DFT results

zircon ScVO₄(100) surface | r2SCAN meta-GGA | energy of adsorption E_ad of H bound to an anion 0.13 eV
PbSb2O6-type MnSb₂O₆(0001) surface | r2SCAN+U | energy of adsorption E_ad of H bound to an anion 0.58 eV
CuTaO3 (C2/m), (110) surface | r2SCAN meta-GGA | energy of adsorption E_ad of H bound to an anion 0.90 eV
Ba2PrSbO6 (R-3), (11-20) surface, on: anion | r2SCAN meta-GGA | energy of adsorption E_ad of H bound to an anion -0.59 eV
Mg₃Co₃(AsO₄)₄(001) surface (P1̄, triclinic), on: anion | r2SCAN+U | energy of adsorption E_ad of H bound to an anion -0.51 eV
CoAs₂O₆(0001) surface (P3̄1m, trigonal) | r2SCAN+U | energy of adsorption E_ad of H bound to an anion 0.13 eV
TaMoO5 (C2/c), (100) surface | r2SCAN+U | energy of adsorption E_ad of H bound to an anion -0.49 eV
BiScO4 (P2/c), (001) surface, on: anion | r2SCAN meta-GGA | energy of adsorption E_ad of H bound to an anion -1.33 eV
Ba₂MnB₆O₁₂(011̄5) surface (R3̄, rhombohedral) | r2SCAN meta-GGA | energy of adsorption E_ad of H bound to an anion 1.76 eV
Ca₃WO₆(011̄2) surface (R3̄, rhombohedral), on: anion | r2SCAN+U | energy of adsorption E_ad of H bound to an anion -0.01 eV
AgSbTeO6 (P-31c), (0001) surface | r2SCAN meta-GGA | energy of adsorption E_ad of H bound to an anion 0.13 eV
MgV3O7 (Pnma), (100) surface | r2SCAN+U | energy of adsorption E_ad of H bound to an anion 0.02 eV
Cd₂Mn₃O₈(311̄) surface (C2/m, monoclinic), on: anion | r2SCAN meta-GGA | energy of adsorption E_ad of H bound to an anion -1.17 eV
CaFe₃Ti₄O₁₂(110) surface (Im3̄, cubic) | r2SCAN+U | energy of adsorption E_ad of H bound to an anion 0.02 eV
FeScO₃(100) surface (Pnma, orthorhombic), on: anion | r2SCAN meta-GGA | energy of adsorption E_ad of H bound to an anion -0.59 eV
CaLaMgTaO₆(010) surface (Pc, monoclinic) | r2SCAN meta-GGA | energy of adsorption E_ad of H bound to an anion 0.75 eV
MnWO₄(010) surface (P2/c, monoclinic) | r2SCAN meta-GGA | energy of adsorption E_ad of H bound to an anion 0.68 eV
Cr5O12 (Pbcn), (100) surface, on: anion | r2SCAN+U | energy of adsorption E_ad of H bound to an anion -1.01 eV
β-MgMoO4 (C2/m), (110) surface | r2SCAN meta-GGA | energy of adsorption E_ad of H bound to an anion 0.69 eV
LiVSiO₄(112) surface (Cmcm, orthorhombic) | r2SCAN+U | energy of adsorption E_ad of H bound to an anion -0.22 eV
Ca₂Mn₃O₈(100) surface (C2/m, monoclinic), on: anion | r2SCAN meta-GGA | energy of adsorption E_ad of H bound to an anion -0.41 eV